Computed values

With DFT (r2SCAN), we obtain for beryllium diffusion in bulk face-centered cubic rhodium (remark: this method missed its lab check) a migration barrier of the pair of substitutional Be and a vacancy on Rh sites of 1.21 eV and a migration barrier of the Be interstitial or interstitialcy of 2.32 eV.